{"formula": "B2Al4As5P", "sg": "P3m1", "xc": "DFT-PBEsol", "elastic stiffness coefficient c33 [GPa]": 213.6, "elastic stiffness coefficient c44 [GPa]": 36.81, "Poisson's ratio (Voigt–Reuss–Hill average)": 0.262, "Vickers hardness HV from an empirical formula [GPa]": 7.244, "polycrystalline P-wave velocity [km s⁻¹]": 6.239, "speed of sound (shear waves, polycrystal) [km s⁻¹]": 3.542}
{"formula": "HgAg2SiSe4", "sg": "Pmn21", "xc": "PET-OMAD-S (machine-learned potential)", "bulk modulus [GPa]": 52}
{"formula": "BiCo2AsS2", "sg": "P21", "xc": "PBEsol+U", "CBM effective mass [m₀]": 1.82}
{"formula": "PbCd5S3Se3", "sg": "P3m1", "xc": "DFT-r2SCAN", "calculated density [g/cc]": 5.314, "nearest-neighbor distance averaged over all atoms [Å]": 2.605, "cell length a [Å]": 4.288, "c-axis length [Å]": 21.64, "avg. NN distance at the Pb site (4 neighbors) [Å]": 2.870}
{"formula": "NiCr4InSe8", "sg": "F-43m", "case": "+2.25% uniaxial strain along [001], other dimensions held", "xc": "DFT-PBEsol", "remark": "doubtful", "near-Fermi-level density of states (DOS, window half-width ≈ 0.4 eV) [states/eV per atom]": 0.419, "spin polarization P close to the Fermi level [%]": 70.55, "largest atomic spin magnetic moment [μ_B]": 2.877, "energy relative to the unstrained structure [meV atom⁻¹]": 3.433, "uniaxial stress (tension positive) [GPa]": 2.373}
{"formula": "Li2SiTeO6", "sg": "R3", "xc": "MS2", "CBM effective mass [m₀]": 0.62}
{"formula": "VSi4C5", "sg": "R3m", "xc": "DFT-PBEsol", "calculated density [g/cc]": 3.518, "nearest-neighbor distance averaged over all atoms [Å]": 1.890, "cell length a [Å]": 3.082, "c-axis length [Å]": 38.45, "avg. NN distance at the V site (4 neighbors) [Å]": 1.949}
{"formula": "InBi2Se4Cl", "sg": "C2/m", "xc": "DFT-HSE06", "theoretical band gap [eV]": 1.64}
{"formula": "Mn3CdSe2Te2", "sg": "R3m", "case": "at 2 GPa", "xc": "HISS", "remark": "not the ground state", "magnetization M [μ_B/atom]": 1.88}
{"formula": "BiOF", "sg": "R-3m", "xc": "HSE06+D3", "theoretical band gap [eV]": 4.32, "measured": "BiOF (P4/nmm): band gap 3.64 eV"}
{"formula": "C14H4S12", "sg": "P-1", "case": "-2% biaxial strain in the (001) plane", "xc": "r²SCAN+D3(BJ)", "CBM effective mass [m₀]": 2.44}
{"formula": "MoBaS4", "sg": "I41/a", "case": "+0.8% biaxial strain in the (001) plane", "xc": "DFT-PBEsol", "volume [A^3/atom]": 27.5}
{"formula": "BaHTeI", "sg": "P63mc", "xc": "DFT (LDA)", "remark": "doubtful: it relaxed to a cell whose proportions differ from the given one's by over 8%", "elastic stiffness coefficient c44 [GPa]": 11.29}
{"formula": "Al4Pt2Ta2Nb", "sg": "C222", "case": "at 4 GPa", "xc": "DFT-PBEsol", "near-Fermi-level density of states (DOS, window half-width ≈ 0.2 eV) [states/eV per atom]": 0.828}
{"formula": "MnLiKO2", "sg": "C2/m", "case": "spins ferromagnetic", "xc": "PBEsol+SOC", "largest atomic spin magnetic moment [μ_B]": 4.226, "maximum magnitude of the site-projected orbital moment [μ_B]": 0.002}
{"formula": "WV2CrN4", "sg": "P-6m2", "case": "-3% uniaxial strain along [0001]", "xc": "SOGGA", "volume [A^3/atom]": 8.5}
{"formula": "hcp Fe", "case": "+2% uniaxial strain along [1-100]", "xc": "EAM (force field)", "energy relative to the unstrained structure [meV atom⁻¹]": 0.705, "uniaxial stress (tension positive) [GPa]": 1.088}
{"formula": "Zn8NbTi3", "sg": "P3m1", "xc": "PET-OMat-S (machine-learned potential)", "formation enthalpy [eV atom⁻¹]": -0.18}
{"formula": "ZrTa2Fe3", "sg": "P4/mmm", "xc": "EAM (force field)", "remark": "without LO-TO splitting", "highest-frequency Γ mode without LO–TO splitting [1/cm]": 248}
{"formula": "ordered In0.5Al0.5Te", "sg": "Cm", "case": "+3% uniaxial strain along [100], other dimensions held", "xc": "DFT-HSE06", "nearest-neighbor distance averaged over all atoms [Å]": 2.784, "minimum first-shell coordination distance d_min of In [Å]": 3.259, "first-shell In bond distance (max.) [Å]": 4.252}
{"formula": "SrTlO6I", "sg": "P312", "xc": "r²SCAN-L", "volume [A^3/atom]": 15.4}
{"formula": "Sr2Cu2SnGe3", "sg": "Amm2", "xc": "LAK", "remark": "doubtful: it includes the strain energy of another functional's geometry", "formation enthalpy [eV atom⁻¹]": -0.33}
{"formula": "Li2Ba2STeF2", "sg": "P4mm", "xc": "TASK", "median optical transition energy [eV]": 8.121}
{"formula": "AgCuBi", "sg": "I4/mmm", "case": "-1.2% uniaxial strain along [100]", "xc": "DFT-r2SCAN", "c-axis length [Å]": 13.04, "calculated density [g/cc]": 10.48, "nearest-neighbor distance averaged over all atoms [Å]": 2.732, "minimum first-shell coordination distance d_min of Ag [Å]": 2.656, "first-shell Ag bond distance (max.) [Å]": 3.163, "mean ε_trans [%]": 0.370}
{"formula": "Zn2PdCu3Ca", "sg": "Fmm2", "case": "+0.8% biaxial strain in the (001) plane", "xc": "vdW-DF", "remark": "doubtful", "near-Fermi-level density of states (DOS, window half-width ≈ 0.2 eV) [states/eV per atom]": 0.356}
{"formula": "GaAlP2Te4Se4", "sg": "P1", "case": "+0.5% uniaxial strain along [100]", "xc": "DFT-r2SCAN", "volume [A^3/atom]": 30.6}
{"formula": "HfW2S8", "sg": "P-3m1", "xc": "HSE06+D3(BJ)", "CBM effective mass [m₀]": 0.68}
{"formula": "C5H10N2O5", "sg": "C2/c", "case": "at 0.5 GPa", "xc": "DD-r²SCANH", "theoretical smallest direct gap [eV]": 8.961}
{"formula": "Al2In3P2Sb3", "sg": "R3m", "case": "-1.2% uniaxial strain along [1-100]", "xc": "DFT-r2SCAN", "energy relative to the unstrained structure [meV atom⁻¹]": 1.042, "uniaxial stress (tension positive) [GPa]": -0.954}
{"formula": "L12 Ir3Sc", "sg": "Pm-3m", "case": "at 2 GPa", "xc": "DFT-r2SCAN", "bulk modulus [GPa]": 274}
{"formula": "PbAu3La4", "sg": "Pmm2", "case": "on the lattice of La4Au3Ge", "xc": "DFT-r2SCAN", "nearest-neighbor distance averaged over all atoms [Å]": 3.078, "avg. NN distance at the Pb site (9 neighbors) [Å]": 3.224}
{"formula": "VTiZrN3", "sg": "P3m1", "case": "+1.6% biaxial strain in the (0001) plane", "xc": "DFT-PBEsol", "volume [A^3/atom]": 10.0}